Crystal; Case; Functional; Remark; ²H NMR quadrupolar coupling parameter C_Q [MHz]; Electric-field-gradient (EFG) asymmetry η
non-crystalline InGaZnO₄ formed by cooling at 270 kelvin per picosecond; "H atom (of a hydroxyl; nearest O at 0.967 and 2.60 Å; its O has Ga at 1.86 Å (which has 4 O), In at 2.20 Å (5 O)) at interstitial H (charge -1; as a hydroxyl; nearest metals Ga at 2.5 Å, In at 2.7 Å, Zn at 3.0 Å, In at 3.4 Å and In at 3.5 Å)"; HSE06 on r²SCAN geometries; "such values missed their lab check, which had only other elements; a learned potential made the glass; it may ionize in a larger cell; metals trap two of the electrons, and in HSE06 such forms are almost never as stable as charge +1"; 0.298; 0.07